First-principles data

* cubic C4Hf3Nb [Pm-3m]: PBEsol with the coupling to phonons electronic heat capacity coefficient γel 5.71 mJ/(mol K²)
* chalcopyrite magnesium silicon arsenide: a calculation of effective masses (r2SCAN on HSE06's structure, without spin-orbit coupling) hole effective mass in the lightest direction 0.27 m_0, hole effective mass in the heaviest direction 0.56 m_0, vertical energy spacing from the valence band edge to the next band below 0.28 eV, closest approach in energy of the next band to the lowest conduction band in the vicinity of the CBM 0.65 eV, minimum energy spacing between the highest and second-highest valence bands near the band edge 0.20 eV, average effective mass of the heavier carrier (r2SCAN) 0.42 m_0
* orthorhombic CsS2TeTl [Cmc21]: r2SCAN+rVV10 density ρ 5.44 g/cm3, cohesion energy 3.00 eV/atom
* cubic antiperovskite Ca3NPb: r2SCAN meta-GGA largest local moment 0.20 μB, μ0M 0.05 T, absolute value of the spin polarization at EF 35 %, E(lowest non-FM order) − E(FM) 10 meV per magnetic atom
* orthorhombic CdI3 [Pmmn]: r2SCAN+D4, from the optical spectrum conduction-electron plasma energy 3.60 eV
* orthorhombic Al2Zn [Immm]: r2SCAN meta-GGA computed electronic band gap 0.0 eV
* AsPS3 [P1]: r2SCAN+D4 volume 24 A^3/atom
* BaTl2In2 [I4/mmm]: r2SCAN, for the best-conducting or the mean polarisation lowest plasmon resonance energy (max-conductivity or avg. polarization) 10.32 eV
* hexagonal GeLi2Zn [P63/mmc]: r2SCAN meta-GGA density ρ 3.90 g/cm3, ΔE vs. competing phases -41 meV/atom, cohesion energy 2.51 eV/atom, N(EF) 0.08 per eV per atom [experiment: GeLi2Zn (low-temperature β, Li2ZnSi type, P-3m1): density = 3.77 g/cm³ (X-ray density, X-ray diffraction)]
* tetragonal gallium antimonate [I41md], temperature: 300: PET-MAD, anharmonic (SCPH), static frequency at 300 K, on a structure that the potential relaxed and DFT didn't static frequency of the lowest Γ-point optical phonon at 300 K from SCPH with a machine-learned potential 126 1/cm
* La2BiO4Br [P4mm]: r2SCAN meta-GGA static dielectric constant ε0 21
* hexagonal Ga2Mg [P-62m]: DFT (PBEsol) density ρ 4.95 g/cm3, N(EF) 0.30 per eV per atom
* cubic SnSr3Te4 [Pm-3m]: r2SCAN+rVV10 volume 36 A^3/atom
* NaPdH2 [P4/mmm]: phonons alone in r2SCAN, at 300 K r2SCAN electron mean free path at 300 K 43.3 nm
* La4NiTl12 [Im-3m]: r2SCAN meta-GGA formation enthalpy -0.4 eV/atom
* cristobalite-type boron phosphate: DD-r2SCANH computed electronic band gap 12.1 eV